Computed values

1. Pb2GaF7 (P-1): r2SCAN, on the structure from r2SCAN high-frequency dielectric constant calculated with r2SCAN 2.88